Compound  Space group  System  Method  Remark  Result
PdCu7  Fm-3m  -  MS-PBEl  -  density of states within about 0.2 eV of the Fermi energy 0.293 states/eV per atom
YNi3Zn2  Cmmm  -  PET-OMat-S (machine-learned potential)  -  average volume per atom 14.7 Å³ per atom
Sr3HfTi2Pt6  Cmmm  -  PET-OMat-S (machine-learned potential)  -  transverse sound velocity vt of the polycrystalline aggregate 1.693 km s⁻¹; Debye characteristic temperature from elastic data 205.8 K
Co2Sn3Si  Pn-3m  -  GGA-PBEsol  -  density of states within about 0.4 eV of the Fermi energy 0.530 states/eV per atom; maximum zone-centre vibrational frequency of the computational cell 248.0 cm^-1
ordered In0.8Al0.2P0.2As0.8  Imm2  at 3 GPa  r²SCAN  -  calculated band-gap energy 0.90 eV
Ca2SnF8  C2/m  -  r²SCAN  -  electron effective mass m* 0.76 m_0
WFe3Si2  P4/mmm  +1.5% strain applied along the [100] axis  r²SCAN  -  calculated band-gap energy 0.00 eV
Na4H2ClBr  P2/m  at 6 GPa  PET-OMAD-S (machine-learned potential)  -  lowest ω_opt(Γ) (< 0 if imaginary) 67.49 cm^-1
CuAg3O2  C2/m  -  GGA-PBEsol  -  average volume per atom 14.3 Å³ per atom
MnRhPtAl  F-43m  -  PET-OMat-S (machine-learned potential)  -  lowest ω_opt(Γ) (< 0 if imaginary) 135.3 cm^-1
TeSe2  C2  uniaxial [010] strain of +1.6%, laterally clamped  LDA (VWN)  -  calculated Eg (direct) 1.018 eV
yttrium orthovanadate  Cmcm  -  GAM  doubtful: it includes the strain energy of another functional's geometry  heat of formation -2.60 eV per atom